First-principles data

Crystal; Symmetry; Case; Theory; Remark; Result
(010)-oriented wurtzite-stannite ZnAg2SiS4 surface; -; film 13.8 angstroms in thickness; optB88-vdW; -; VBM depth below vacuum 5.30 eV
tetragonal Mg2PdAu4Zn intermetallic; P4/mmm, tetragonal; neutral Zn antisite on the Mg site (Zn_Mg) (next to 8 Au and 4 Zn), 32-atom simulation cell; r²SCAN+SOC; -; near-Fermi-level density of states (DOS, window half-width ≈ 0.4 eV) 0.293 states/eV per atom
trigonal IrAl2 intermetallic; P31m, trigonal; Sn incorporated on the Al sublattice (Sn_Al) (13-fold site), sublattice concentration 1/36; DFT (PBEsol); -; substitution energy E_sub 1.26 eV
orthorhombic titanium cobalt silicide (Ti3CoSi2); Pnnm, orthorhombic; (001) face, film 11.2 angstroms in thickness; DFT (PBEsol); -; electron work function 4.12 eV
tetragonal strontium calcium ruthenium germanide (SrCaRu2Ge2); P4mm, tetragonal; neutral Ru interstitial (Ru_i), 24-atom simulation cell; N12; -; near-Fermi-level density of states (DOS, window half-width ≈ 0.4 eV) 0.574 states/eV per atom
KNaWO2F4; P4/nmm; N substituting for O (site 1 of 2), 25% N; MGGAC; -; "net magnetic moment of the simulation cell (spin only) 0.999 Bohr magnetons; largest atomic spin magnetic moment 0.524 Bohr magnetons"
monoclinic cadmium zinc telluride (Cd5ZnTe6); Pm, monoclinic; neutral Cd vacancy (V_Cd) (site 4 of 5), 24-atom simulation cell; HSE06 hybrid DFT; -; "calculated largest Eg near the Fermi energy 1.577 eV; calculated energy separation between the highest filled and lowest empty states 0.000 eV"
tetragonal manganese gallium germanide (MnGaGe); P4/nmm, tetragonal; Na incorporated on the Ge sublattice (Na_Ge), sublattice concentration 1/8; DFT (PBEsol); -; substitution energy E_sub 2.07 eV
tetragonal silver indium aluminum telluride (Ag2InAlTe4); I-4, tetragonal; Pb incorporated on the In sublattice (Pb_In), sublattice concentration 1/5; r2SCAN meta-GGA; -; "a 6.455 Å; lattice parameter c 12.57 Å; average nearest-neighbor distance at the 4-coordinate dopant site 3.011 Å; ΔV/V (per-atom volumes) 1.104 %"
NiAgCu2; I4/mmm; (100) surface, 5.6 Å film; HISS; -; calculated band gap Eg 0.00 eV
Ruddlesden-Popper Ba2ZrO4; I4/mmm; Ta substituting for Ba, 1 in 10; SOGGA; doubtful: the moment doesn't fit the electron count, so bands are partly filled on this k-mesh; "net magnetic moment of the simulation cell (spin only) 2.78 Bohr magnetons; largest atomic spin magnetic moment 0.157 Bohr magnetons"
tetragonal LaAg2Sn2 intermetallic; I4/mmm, tetragonal; neutral Sn antisite on the Ag site (Sn_Ag), 25-atom simulation cell; r2SCAN meta-GGA; -; "average nearest-neighbor outward relaxation at the defect site 0.131 Å; displacement d_max of the most displaced host atom 0.176 Å"
tetragonal Ru2Al3 intermetallic; I4/mmm, tetragonal; (110) face, film 8.7 angstroms in thickness; r2SCAN meta-GGA; -; electron work function 4.61 eV
tetragonal TiWRu3Co3 intermetallic; P-4m2, tetragonal; Zr incorporated on the Ti sublattice (Zr_Ti), sublattice concentration 1/4; r2SCAN meta-GGA; -; near-Fermi-level density of states (DOS, window half-width ≈ 0.4 eV) 1.035 states/eV per atom
monoclinic Sr3Au2Sn4 intermetallic; C2/m, monoclinic; -; r2SCAN meta-GGA; -; volume 28.8 Å³ per atom
tetragonal MgLa2CBi; P4/mmm, tetragonal; neutral B interstitial (B_i), 40-atom cell, μi = μi(pure element); MACE-MPA-0 (machine-learned potential); -; ΔEf 2.55 eV